DFT-r2SCAN predicts that MgSi$_{2}$O$_{5}$ (Pbam) has a volumetric mass density of 3.81 g/cc, an energy above the convex hull of competing phases of 147 meV per atom and a cohesive energy per atom of 6.06 eV per atom. r²SCAN+rVV10 predicts that BaCdSbH (P4/nmm) has a volumetric mass density of 6.19 g/cc, an energy above the convex hull of competing phases of 45 meV per atom and a cohesive energy per atom of 2.90 eV per atom. r²SCAN+rVV10 gives TlSbF$_{6}$ (R$\bar{3}$) a volumetric mass density of 5.94 g/cc, an energy above the convex hull of competing phases of -166 meV per atom and a cohesive energy per atom of 3.77 eV per atom. r²SCAN+rVV10 gives Sb$_{3}$SeS$_{3}$ (P$\bar{1}$) a volumetric mass density of 4.64 g/cc, an energy above the convex hull of competing phases of 97 meV per atom, a cohesive energy per atom of 3.10 eV per atom and an electronic density of states at the Fermi level N(E$_{F}$) of 0.16 per eV per atom. DFT-r2SCAN gives Ca$_{2}$Pd$_{6}$As$_{5}$ (I4/mmm) a volumetric mass density of 7.59 g/cc, an energy above the convex hull of competing phases of 41 meV per atom, a cohesive energy per atom of 4.01 eV per atom and an electronic density of states at the Fermi level N(E$_{F}$) of 0.44 per eV per atom. r²SCAN+rVV10 gives Ag5SbS4 (Cmc21) a volumetric mass density of 6.38 g/cc, an energy above the convex hull of competing phases of 6 meV per atom and a cohesive energy per atom of 3.27 eV per atom. As measured, it has a density of 6.25 g/cm³ (stephanite, orthorhombic). DFT-r2SCAN predicts that Sr$_{2}$Pd$_{2}$Sn (Fdd2) has a volumetric mass density of 6.49 g/cc, an energy above the convex hull of competing phases of -22 meV per atom, a cohesive energy per atom of 3.80 eV per atom and an electronic density of states at the Fermi level N(E$_{F}$) of 0.09 per eV per atom. DFT-r2SCAN predicts that Y2NiGe (P21/m) has a volumetric mass density of 5.90 g/cc, an energy above the convex hull of competing phases of 35 meV per atom, a cohesive energy per atom of 4.92 eV per atom and an electronic density of states at the Fermi level N(E$_{F}$) of 0.26 per eV per atom. r²SCAN+U gives Na$_{4}$NiSb$_{2}$O$_{8}$ (P2$_{1}$/c) a volumetric mass density of 3.64 g/cc and an energy above the convex hull of competing phases of 202 meV per atom. DFT-r2SCAN gives Bi4Ir6O19 (I23) a volumetric mass density of 10.47 g/cc, an energy above the convex hull of competing phases of 99 meV per atom, a cohesive energy per atom of 4.61 eV per atom and an electronic density of states at the Fermi level N(E$_{F}$) of 0.21 per eV per atom. DFT-r2SCAN gives LiSc$_{2}$Ir (Fm$\bar{3}$m) a volumetric mass density of 6.93 g/cc, an energy above the convex hull of competing phases of -29 meV per atom, a cohesive energy per atom of 4.87 eV per atom and an electronic density of states at the Fermi level N(E$_{F}$) of 0.59 per eV per atom. optB86b-vdW gives Sb$_{2}$Se (P$\bar{3}$m1) a volumetric mass density of 6.19 g/cc, an energy above the convex hull of competing phases of 6 meV per atom and an electronic density of states at the Fermi level N(E$_{F}$) of 0.06 per eV per atom. r²SCAN+rVV10 predicts that AgCuAl$_{2}$Te$_{4}$ (I$\bar{4}$) has a volumetric mass density of 5.34 g/cc, an energy above the convex hull of competing phases of 7 meV per atom and a cohesive energy per atom of 3.49 eV per atom. r²SCAN+rVV10 predicts that keithconnite (Pd$_{20}$Te$_{7}$) has a volumetric mass density of 10.96 g/cc, an energy above the convex hull of competing phases of -7 meV per atom, a cohesive energy per atom of 4.21 eV per atom and an electronic density of states at the Fermi level N(E$_{F}$) of 0.48 per eV per atom. DFT-r2SCAN gives Mg4Pt2GaGe (P4/mmm) a volumetric mass density of 7.91 g/cc, an energy above the convex hull of competing phases of 175 meV per atom, a cohesive energy per atom of 3.61 eV per atom and an electronic density of states at the Fermi level N(E$_{F}$) of 0.32 per eV per atom. DFT-PBEsol predicts that ZrMoN (P4/nmm) has a volumetric mass density of 8.45 g/cc, an energy above the convex hull of competing phases of 27 meV per atom and an electronic density of states at the Fermi level N(E$_{F}$) of 0.43 per eV per atom. DFT-r2SCAN predicts that KVO3 (Pbcm) has a volumetric mass density of 2.93 g/cc, an energy above the convex hull of competing phases of -19 meV per atom and a cohesive energy per atom of 5.35 eV per atom. In the lab, KVO3 (Pbcm) shows a density of 2.9 g/cm³ (orthorhombic, directly measured). r²SCAN+rVV10 gives Hf$_{3}$GaN (Cmcm) a volumetric mass density of 12.71 g/cc, an energy above the convex hull of competing phases of -47 meV per atom, a cohesive energy per atom of 6.75 eV per atom and an electronic density of states at the Fermi level N(E$_{F}$) of 0.47 per eV per atom. r²SCAN+D4 gives HgAs$_{2}$ (P$\bar{3}$m1) a volumetric mass density of 7.09 g/cc and an energy above the convex hull of competing phases of 24 meV per atom. r²SCAN+rVV10 predicts that Sb$_{3}$AsTe$_{6}$ (P2$_{1}$/m) has a volumetric mass density of 5.96 g/cc, an energy above the convex hull of competing phases of 42 meV per atom and a cohesive energy per atom of 2.70 eV per atom. DFT-r2SCAN gives Ti$_{2}$Ta$_{3}$Mo$_{4}$ (P$\bar{3}$m1) a volumetric mass density of 11.45 g/cc, an energy above the convex hull of competing phases of 46 meV per atom, a cohesive energy per atom of 6.31 eV per atom and an electronic density of states at the Fermi level N(E$_{F}$) of 1.04 per eV per atom. DFT-r2SCAN predicts that BaCN$_{2}$ (R$\bar{3}$c) has a volumetric mass density of 3.68 g/cc, an energy above the convex hull of competing phases of 53 meV per atom and a cohesive energy per atom of 5.70 eV per atom. Experimentally, BaCN2 (orthorhombic, Pn21a or Pnma) has a density of 3.11 g/cm³ (single crystal, X-ray density, X-ray diffraction). DFT-r2SCAN predicts that Sr$_{2}$CoScAsO$_{3}$ (P4/nmm) has a volumetric mass density of 5.27 g/cc, an energy above the convex hull of competing phases of -22 meV per atom, a cohesive energy per atom of 5.51 eV per atom and an electronic density of states at the Fermi level N(E$_{F}$) of 0.12 per eV per atom. DFT-PBEsol gives La$_{2}$Te (R$\bar{3}$m) a volumetric mass density of 6.11 g/cc, an energy above the convex hull of competing phases of 253 meV per atom and an electronic density of states at the Fermi level N(E$_{F}$) of 0.90 per eV per atom.